crystal, space group, case, theory, remark, result
α-quartz silica, P3_221, "P_Si-P_Si pair, net spin 1 μB at charge +1 and 0 μB at charge 0", HISS, one charge is never the lowest (negative U); this method missed its lab check, trap level Et − Ev (+/0) 4.41 eV; trap depth Ec − Et (+/0) 4.57 eV
"InGaZnO4 (amorphous, low density, 5.24 g/cm³)", -, "Ga atom (bonded to 4 O; 3.93 Å from the defect) at an O vacancy with one H 2.6 Å away (charge -1; as H on metal; the missing O was bonded to 2 In and 2 Zn; the metals nearest to the vacant site are In at 1.6 Å, In at 2.0 Å, Zn at 2.2 Å, Zn at 2.3 Å and Ga at 3.4 Å)", r2SCAN, "such values missed their lab check; a learned potential made the glass; metals trap two of the electrons, and in HSE06 such forms are almost never as stable as charge +1", gallium-71 quadrupolar coupling C_Q 12.4 MHz; EFG asymmetry parameter η 0.83
reaction Ru(dmbd)(CO)3* → Ru(CO)3* + dmbd* on Al-terminated RuAl(100) precovered with 1.2 dmbd per nm², -, "1.61 nm² cell, dmbd: 2,3-dimethylbutadiene", harmonic transition-state theory on optB88-vdW//rev-vdW-DF2, "the same calculation in rev-vdW-DF2 missed its lab check on clean surfaces' barriers; may be too fast, as any rise to the separated fragments isn't counted", log10(kf/s⁻¹) at 200 °C 6.7; log10(kf/s⁻¹) at 300 °C 7.9; log10(kf/s⁻¹) at 400 °C 8.8
β-Si3N4(0001) with 6.0 NH2/nm² and 6.0 NH/nm², -, "band of the scissor of NH2 bonded to Ru and Si (one mode per cell) at the reacting site after the step Ru(chd)(CO)3 → Ru(chd)(CO)2* + CO (chd = 1,3-cyclohexadiene), 1.5 nm² cell", rev-vdW-DF2, such values missed their lab check in r2SCAN+rVV10; the product may have lower forms, vibrational frequency in the harmonic approximation 1544 cm⁻¹
isolated Al adatom on Au(111) under 1.5% biaxial tensile strain, -, -, transition-state theory on RPBE with r²SCAN+rVV10's prefactor, "not checked against measurements; the adatom is metastable, as it's lower once it enters or rearranges the surface", jump rate per path along the easiest diffusion direction at 25 °C 1.6e+11 s⁻¹
N_O with added H near the a-Al2O3/a-InGaZn4O7 interface, -, 0.3 Å into the amorphous Al2O3 from interface 1, HSE06, one site in one model; the glass itself may hold the carrier; includes a wider rearrangement of the stack; an unsure charge correction; this method missed its lab check, (+6/+3) charge transition level above the VBM of amorphous InGaZn4O7 0.79 eV
the aqueous cleavage of the Ge-O bond of Ge(OH)3-OSiH3 (a cluster model of SiGe's oxide) by HF2⁻, -, "4 further explicit waters, etchant at 1 mol/L, associative path", r²SCAN-D4/SMD//B3LYP-D4, this method missed its lab check, "complexation free energy at 25 °C (reactant complex minus separated reactants) -2.7 kJ mol⁻¹; Gibbs free energy of the first transition state (Ge-F bond formation) relative to the separated reactants at 25 °C 22.8 kJ mol⁻¹; ΔG(INT) vs. separated reactants (adduct, 25 °C) -3.5 kJ mol⁻¹; Gibbs free energy of TS2 (Ge–O bond cleavage with H transfer) relative to the separated reactants at 25 °C 30.4 kJ mol⁻¹; relative Gibbs energy of the post-reaction complex (25 °C, separated reactants as zero) -15.0 kJ mol⁻¹"
In-Zn-O in the amorphous phase (In:Zn at. ratio 1:5), -, "Zn atom (neighbours O at 1.92, 1.96 and 1.97 Å; nearest metal Zn at 2.91 Å; 4.09 Å from the defect) at an O vacancy holding one H (charge 0; as H on metal; the missing O was bonded to 1 In and 3 Zn; nearest metals Zn at 1.9 Å, Zn at 2.2 Å, Zn at 2.2 Å, In at 2.7 Å and Zn at 3.1 Å)", LAK on r²SCAN geometries, a learned potential made the glass; it may ionize in a larger cell; this form is never the stable one in HSE06, l = 0 component of the spin population in the atom's PAW augmentation sphere 0.035 electrons; p-orbital spin population in the atom's PAW sphere 0.038 electrons; on-site d spin population (PAW sphere) 0.008 electrons
hydrogen interstitial (H_i) in a-In-Si-Zn-O with In:Si:Zn = 3:1:2, -, mean over samples, HSE06 (relaxed in HSE06), "a learned potential made the glass; the activation energy is too high, to judge by measurements on In-Ga-Zn oxides", "Em (long-range, from the deepest site), q = +1 1.24 eV"
zircon-type hafnium silicate, -, "P_Si-Ti_Hf pair, charge -3, spin 1, about C1 symmetry, nucleus: Ti with 7 O at 2.10 to 2.44 Å, part of the defect and with the most spin", PBEsol on HSE06 geometries, -, integrated spin magnetization in the atom's Voronoi volume 1.581 electrons
amorphous Ga-Zn oxide (Ga:Zn = 2:1), -, "Ga atom (bonded to 4 O; 3.10 Å from the defect) at interstitial H (charge -1; as H on metal; nearest metals Ga at 1.6 Å, Zn at 1.8 Å, Ga at 3.0 Å, Ga at 3.1 Å and Ga at 3.2 Å)", LAK on r²SCAN geometries, such values missed their lab check; a learned potential made the glass; usually not the lowest form at this charge; includes a lasting rearrangement of the glass, gallium-71 quadrupolar coupling C_Q -22.7 MHz
monoclinic HfO2, P21/c, "Sr on Hf's site next to interstitial H, in its lowest form at each charge", HSE06, the pair may not be bound; not checked against measurements, "thermodynamic transition level ε(-1/-3) relative to the valence band maximum at a hydrostatic volumetric strain of -1.5% 4.536 eV; thermodynamic transition level ε(-1/-3) relative to the valence band maximum at a hydrostatic volumetric strain of +1.5% 4.476 eV; ε(-1/-3) − E_VBM at +2% biaxial (001) strain 4.476 eV; Fermi level above EV at which the stable charge state changes between -1 and -3, at -1% strain under uniaxial stress along [100] 4.521 eV; Fermi level above EV at which the stable charge state changes between -1 and -3, at +1% strain under uniaxial stress along [100] 4.465 eV"
amorphous 3:2:1 indium-gallium-zinc oxide, -, "O atom (bonded to 1 In, 2 Ga and 1 Zn; 2.88 Å from the defect) at an O vacancy with two H 2.1 and 4.1 Å away (charge +2; as one H on metal and a hydroxyl; the missing O was bonded to 1 In and 2 Ga; the metals nearest to the vacant site are Ga at 2.4 Å, In at 2.5 Å, Ga at 2.6 Å, In at 3.2 Å and In at 3.3 Å)", r2SCAN, "not checked against measurements; a learned potential made the glass; without the cell's charged background, about 0.2 eV higher per unit of positive charge; with the core hole its sign may differ", "initial-state contribution to the O 1s binding energy shift from the average over O atoms in the defect-free film 0.74 eV; ΔEB(O 1s, initial state) with respect to the same site in the defect-free cell 0.10 eV"
diamond cubic silicon, Fd-3m, "point defect Co_i, charge +1, 2 unpaired electrons", r2SCAN, -, Co–Si interatomic distance (4 closest Si neighbours) 2.41 Å; longitudinal force constant ΦL(Co–Si) for the 4 Si atoms nearest to Co 2.8 eV/Å²; Co–Si distance (5th to 10th nearest Si atoms) 2.73 Å; bond-stretching force constant k between Co and its 5th through 10th closest Si atoms 0.9 eV/Å²
baddeleyite (zirconia), -, "Cl_O-H_i pair, charge -1, at a 3-fold site of O, C1 symmetry, local vibrational mode: the highest of 3", RPBE at r²SCAN's lattice, -, harmonic frequency calculated in the 72-atom host supercell with one k-point 1527 cm⁻¹
Ge(110) whose top-layer Ge atoms each carry one F, -, "etch step F(g) → F (on the site's own Ge), with the surface's Ge-Ge parted (the first reaction of F• near the Ge-Ge back bond of (*Ge)(*GeF)GeF2; once the site has reacted with 1 F2), 1.36 nm² cell", RPBE//r²SCAN+rVV10, not checked against measurements, product energy with respect to the separated reactants -2.78 eV